DFT results

| Crystal | Symmetry | System | Theory | Remark | ²⁷Al isotropic hyperfine coupling constant [MHz] | Axial hyperfine coupling constant b of ²⁷Al with A∥ = a + 2b [MHz] |
|---|---|---|---|---|---|---|
| alpha-Al2O3 | R-3c | Fe on Al's site, charge 0, spin 5/2, about C3 symmetry, nucleus: Al with 6 O at 1.85 to 1.98 Å, 3.47 Å from the atom with the most spin, mean of 3 alike | PBEsol on HSE06 geometries | the isotropic part lacks core polarization | 1.69 | 0.63 |
| wurtzite AlN | P63mc | vacancy of Al next to a vacancy of N, charge -1, spin 1/2, about Cs symmetry, nucleus: Al with 4 N at 1.87 to 1.93 Å, 5.05 Å from the atom with the most spin, mean of 2 alike | HSE06 | the isotropic part lacks core polarization | 6.31 | 0.78 |